First-principles data

SiTeS (P2_1/c, #14) was studied in hybrid DFT (HSE06), where its theoretical least direct gap equals 2.75 eV and its theoretical band gap with spin-orbit coupling equals 2.64 eV. Within hybrid DFT (HSE06), antifluorite disilver telluride is found to have a theoretical least direct gap of 0.06 eV.